DFT results

Within transition-state theory on rev-vdW-DF2//r²SCAN+rVV10, the reaction [C2H3O2]* + HfCp2Cl2 → Cl* + [C2H3O2]Hf(C5H5)2Cl* (HfCp2Cl2 = dichlorobis(cyclopentadienyl)hafnium) at a full inhibitor layer of acetic acid (bound by AcOH + OH* → C2H3O2* + H2O; 6.7 per nm²) on amorphous HfO$_{2}$ surface bearing 6.7 OH groups per nm² (1.19 nm² cell, gas at 10 Pa) (remark: not checked against measurements; a higher saddle may lie on the way; an unconfirmed saddle; in the adsorbed product the ligand only bridges to the surface; one patch of a glass that a learned potential made; the product can fall back, so it assumes a further step that takes 1 s; with estimated vibrations) is found to have a common logarithm of the net per-site reaction rate in s⁻¹ at 150 °C, competition from other reactions ignored of -20.4, a common logarithm of the net per-site reaction rate in s⁻¹ at 250 °C, competition from other reactions ignored of -19.4 and a common logarithm of the net per-site reaction rate in s⁻¹ at 350 °C, competition from other reactions ignored of -18.8.

The reaction [C6H5S]* + MoO2Cl2 → Cl* + [C6H5S]MoO2Cl at a full inhibitor layer of benzenethiol (bound by PhSH + NH2* → C6H5S* + NH3; 3.4 per nm²), less one molecule per cell, on a-Si$_{3}$N$_{4}$ with 4.3 NH$_{2}$/nm² and 4.3 NH/nm² (1.16 nm² cell, gas at 10 Pa) was studied in transition-state theory on optB88-vdW//r²SCAN+rVV10 (remark: not checked against measurements; its edge-sharing tetrahedra may be unusually reactive; one patch of a glass that a learned potential made; the slab has a lower form; with estimated vibrations), where its common logarithm of the net per-site reaction rate in s⁻¹ at 250 °C, competition from other reactions ignored equals -9.3, its common logarithm of the net per-site reaction rate in s⁻¹ at 400 °C, competition from other reactions ignored equals -7.3 and its common logarithm of the net per-site reaction rate in s⁻¹ at 550 °C, competition from other reactions ignored equals -5.9.

Within transition-state theory on rev-vdW-DF2//r²SCAN+rVV10, the reaction [C6H6N]* + Mo(NMe2)4 → NMe2* + [C6H6N]Mo(NMe2)3 (Mo(NMe2)4 = tetrakis(dimethylamido)molybdenum) at a full inhibitor layer of aniline (bound by aniline → C6H6N* + ½ H2; 4.5 per nm²) on pristine (100) surface of TiN (1.78 nm² cell, gas at 10 Pa) (remark: not checked against measurements; from a constrained structure, not a true saddle; its electronic state is in doubt; the final products' energy is unknown; with estimated vibrations) is found to have a common logarithm of the net per-site reaction rate in s⁻¹ at 150 °C, competition from other reactions ignored of -54.7, a common logarithm of the net per-site reaction rate in s⁻¹ at 250 °C, competition from other reactions ignored of -45.5 and a common logarithm of the net per-site reaction rate in s⁻¹ at 350 °C, competition from other reactions ignored of -39.3.

The reaction OH* + OctPO3H2 → C8H18O3P* + H2O (OctPO3H2 = octylphosphonic acid) on amorphous SiO$_{2}$ surface bearing 4.1 OH groups per nm² (2.90 nm² cell, gas at 10 Pa) was studied in transition-state theory on ωB97M-V//r²SCAN+rVV10 (remark: r2SCAN+rVV10 missed its lab check on sticking probabilities; one patch of a glass that a learned potential made; the slab has a lower form; with estimated vibrations), where its common logarithm of the net per-site reaction rate in s⁻¹ at 150 °C, competition from other reactions ignored equals 0.4, its common logarithm of the net per-site reaction rate in s⁻¹ at 250 °C, competition from other reactions ignored equals 1.8, its common logarithm of the net per-site reaction rate in s⁻¹ at 350 °C, competition from other reactions ignored equals 0.7 and its common logarithm of the net per-site reaction rate in s⁻¹ at 450 °C, competition from other reactions ignored equals -0.1.

The reaction O-[C4H12NSi]* + HfCl4 → O-HfCl3* + [C4H12NSi]Cl at a full inhibitor layer of bis(dimethylamino)dimethylsilane (bound by SiMe2(NMe2)2 + H* → SiC4H12N* + C2H7N; 3.1 per nm²), less one molecule per cell, on amorphous Ta$_{2}$O$_{5}$ surface bearing 4.7 OH groups per nm² (1.27 nm² cell, gas at 10 Pa) was studied in transition-state theory on rev-vdW-DF2//r²SCAN+rVV10 (remark: not checked against measurements; one patch of a glass that a learned potential made; other bonds change too; the slab has a lower form; with estimated vibrations), where its common logarithm of the net per-site reaction rate in s⁻¹ at 150 °C, competition from other reactions ignored equals -12.8, its common logarithm of the net per-site reaction rate in s⁻¹ at 250 °C, competition from other reactions ignored equals -10.5 and its common logarithm of the net per-site reaction rate in s⁻¹ at 350 °C, competition from other reactions ignored equals -8.9.

Within transition-state theory on HSE06-D3(BJ)//r²SCAN+rVV10, the reaction AlMe2(OiPr) → AlMe(OiPr)* + Me* (AlMe2(OiPr) = isopropoxodimethylaluminium) on Cu2O(100) with 5.6 bridging OH per nm² (a model of copper's native oxide) (1.43 nm² cell, gas at 10 Pa) (remark: r2SCAN+rVV10 missed its lab check on sticking probabilities; includes a rearrangement of the surface; the product can fall back, so it assumes a further step that takes 1 s; with estimated vibrations) is found to have a common logarithm of the net per-site reaction rate in s⁻¹ at 150 °C, competition from other reactions ignored of -3.3, a common logarithm of the net per-site reaction rate in s⁻¹ at 250 °C, competition from other reactions ignored of -2.6, a common logarithm of the net per-site reaction rate in s⁻¹ at 350 °C, competition from other reactions ignored of -3.5 and a common logarithm of the net per-site reaction rate in s⁻¹ at 450 °C, competition from other reactions ignored of -5.1.

The reaction RuCpEt(CO)2 → C9H9O2Ru* + H* (by C-H scission; RuCpEt(CO)2 = dicarbonyl(cyclopentadienyl)(ethyl)ruthenium) on clean tungsten (110) surface (1.13 nm² cell, gas at 10 Pa) was studied in transition-state theory on optB88-vdW//r²SCAN+rVV10 (remark: r2SCAN+rVV10 missed its lab check on sticking probabilities), where its common logarithm of the net per-site reaction rate in s⁻¹ at 150 °C, competition from other reactions ignored equals 4.2, its common logarithm of the net per-site reaction rate in s⁻¹ at 250 °C, competition from other reactions ignored equals 4.2, its common logarithm of the net per-site reaction rate in s⁻¹ at 350 °C, competition from other reactions ignored equals 4.1 and its common logarithm of the net per-site reaction rate in s⁻¹ at 450 °C, competition from other reactions ignored equals 4.1.

Within transition-state theory on optB88-vdW//r²SCAN+rVV10, the reaction O-H* + MoO2Cl2 → O-MoO2Cl* + HCl at a full inhibitor layer of bis(dimethylamino)dimethylsilane (bound by SiMe2(NMe2)2 + H* → SiC4H12N* + C2H7N; 1.8 per nm²) on amorphous Al$_{2}$O$_{3}$ surface bearing 7.2 OH groups per nm² (1.11 nm² cell, gas at 10 Pa) (remark: not checked against measurements; one patch of a glass that a learned potential made; the slab has a lower form; with estimated vibrations) is found to have a common logarithm of the net per-site reaction rate in s⁻¹ at 250 °C, competition from other reactions ignored of 2.6, a common logarithm of the net per-site reaction rate in s⁻¹ at 400 °C, competition from other reactions ignored of 2.2 and a common logarithm of the net per-site reaction rate in s⁻¹ at 550 °C, competition from other reactions ignored of 1.7.

The reaction [C8H17S]* + HfCp(NMe2)3 → NMe2* + [C8H17S]Hf(C5H5)(NMe2)2 (HfCp(NMe2)3 = (cyclopentadienyl)tris(dimethylamido)hafnium) at a full inhibitor layer of 1-octanethiol (bound by OctSH → C8H17S* + ½ H2; 6.1 per nm²), less one molecule per cell, on clean copper (111) surface (1.48 nm² cell, gas at 10 Pa) was studied in transition-state theory on rev-vdW-DF2//r²SCAN+rVV10 (remark: not checked against measurements; a lower path may exist; from a constrained structure, not a true saddle; the final products' energy is unknown; with estimated vibrations), where its common logarithm of the net per-site reaction rate in s⁻¹ at 150 °C, competition from other reactions ignored equals -77.1, its common logarithm of the net per-site reaction rate in s⁻¹ at 250 °C, competition from other reactions ignored equals -62.9 and its common logarithm of the net per-site reaction rate in s⁻¹ at 350 °C, competition from other reactions ignored equals -53.2.

The reaction Ru(tmm)(CO)3 → Ru(tmm)(CO)2* + CO (Ru(tmm)(CO)3 = tricarbonyl(trimethylenemethane)ruthenium) at a full inhibitor layer of butylphosphonic acid (bound by BuPO3H2 + OH* → PC4H10O3* + H2O; 4.5 per nm²), less one molecule per cell, on hydroxylated m-ZrO$_{2}$(-111) slab carrying 4.5 bridging OH per nm² (1.33 nm² cell, gas at 10 Pa) was studied in transition-state theory on rev-vdW-DF2//r²SCAN+rVV10 (remark: not checked against measurements; a surface atom is drawn up, over an unknown barrier; from a constrained structure, not a true saddle; the final products' energy is unknown; the reference layer relaxed to a lower form; with estimated vibrations), where its common logarithm of the net per-site reaction rate in s⁻¹ at 150 °C, competition from other reactions ignored equals -72.8, its common logarithm of the net per-site reaction rate in s⁻¹ at 250 °C, competition from other reactions ignored equals -59.1 and its common logarithm of the net per-site reaction rate in s⁻¹ at 350 °C, competition from other reactions ignored equals -49.7.

Within transition-state theory on optB88-vdW//r²SCAN+rVV10, the reaction [S]* + Mo(CO)6 → [S]Mo(CO)5* + CO at a full inhibitor layer of hexanethiol (bound by HexSH → C6H13* + S* + ½ H2; 2.6 per nm²) on bare Mo(110) (1.54 nm² cell, gas at 10 Pa) (remark: not checked against measurements; an unconfirmed saddle; the separated products may be too high; with estimated vibrations) is found to have a common logarithm of the net per-site reaction rate in s⁻¹ at 150 °C, competition from other reactions ignored of -4.1, a common logarithm of the net per-site reaction rate in s⁻¹ at 250 °C, competition from other reactions ignored of -3.8 and a common logarithm of the net per-site reaction rate in s⁻¹ at 350 °C, competition from other reactions ignored of -3.5.

Within transition-state theory on optB88-vdW//r²SCAN+rVV10, the reaction Hf(NMe2)4 → Hf(NMe2)3* + NMe2* (Hf(NMe2)4 = tetrakis(dimethylamido)hafnium) at a full inhibitor layer of butylphosphonic acid (bound by BuPO3H2 → PC4H10O3* + ½ H2; 5.7 per nm²) on clean ruthenium (0001) surface (1.57 nm² cell, gas at 10 Pa) (remark: not checked against measurements; a structure isn't fully relaxed; a surface atom is drawn up, over an unknown barrier; from a constrained structure, not a true saddle; the final products' energy is unknown; the reference layer relaxed to a lower form; with estimated vibrations) is found to have a common logarithm of the net per-site reaction rate in s⁻¹ at 150 °C, competition from other reactions ignored of -67.1, a common logarithm of the net per-site reaction rate in s⁻¹ at 250 °C, competition from other reactions ignored of -55.6 and a common logarithm of the net per-site reaction rate in s⁻¹ at 350 °C, competition from other reactions ignored of -47.7.

The reaction MoCl5 → MoCl4* + Cl* at a full inhibitor layer of (dimethylamino)trimethylsilane (bound by SiMe3(NMe2) + H* → SiC3H9* + C2H7N; 2.7 per nm²) on amorphous WO$_{3}$ with an OH density of 4.1 nm⁻², as a model of native W oxide (1.46 nm² cell, gas at 10 Pa) was studied in transition-state theory on rev-vdW-DF2//r²SCAN+rVV10 (remark: not checked against measurements; a higher saddle may lie on the way; a surface atom is drawn up, over an unknown barrier; an unconfirmed saddle; one patch of a glass that a learned potential made; the product can fall back, so it assumes a further step that takes 1 s; with estimated vibrations), where its common logarithm of the net per-site reaction rate in s⁻¹ at 250 °C, competition from other reactions ignored equals -12.7, its common logarithm of the net per-site reaction rate in s⁻¹ at 400 °C, competition from other reactions ignored equals -12.9 and its common logarithm of the net per-site reaction rate in s⁻¹ at 550 °C, competition from other reactions ignored equals -13.0.